Calculated properties

interstitial H near the interface of Si0.75Ge0.25 strained to Si(001), distance from interface 1 4.1 Å into Si0.75Ge0.25, charge +1 structure bonded to 1 Ge + 1 Si, charge -1 structure bonded to 1 Si by r2SCAN meta-GGA (remark: one site in one model; the same calculation in HSE06 missed its lab check) → Fermi level position above the Si0.75Ge0.25 VBM where the stable charge state changes between +1 and -1 0.25 eV
Si vacancy near the SiO2/Si0.75Ge0.25(001) interface (Si0.75Ge0.25 strained to Si), 3.3 Å into Si0.75Ge0.25 from interface 2, local environment 1 Ge + 3 Si by r2SCAN meta-GGA (remark: one site in one model; one charge is only metastable; a nearby site is lower; a lower state of another sort isn't counted; not converged with the cell's size; the same calculation in HSE06 missed its lab check) → Fermi level position above the Si0.75Ge0.25 VBM where the stable charge state changes between +1 and 0 -0.31 eV
Si dangling bond (backed by two Si and one Ge) with N in place of the Si near the interface of HfO2/SiO2 on Si0.75Ge0.25(001) strained to Si, interface 1 (upper (001) face of Si0.75Ge0.25 under SiO2), 0.5 Å into Si0.75Ge0.25 by r2SCAN meta-GGA (remark: one site in one model; one charge is only metastable; the same calculation in HSE06 missed its lab check) → Fermi level position above the Si0.75Ge0.25 VBM where the stable charge state changes between 0 and -1 0.67 eV, Fermi level position above the Si0.75Ge0.25 VBM where the stable charge state changes between -1 and -2 0.84 eV